{"formula": "ZnInGaO4 (indium gallium zinc oxide)", "sg": "R3m, rhombohedral", "case": "As atom occupying an O lattice site, ordered model, (1 Ga + 3 Zn)-coordinated O site, charge -1", "xc": "r2SCAN", "distance from As to Zn (the 3 nearest Zn) [Å]": 2.28, "stretching force constant between As and Zn (the 3 nearest Zn) [eV/Å²]": 9.4, "distance from As to Ga (the nearest Ga) [Å]": 2.30, "stretching force constant between As and Ga (the nearest Ga) [eV/Å²]": 10.5}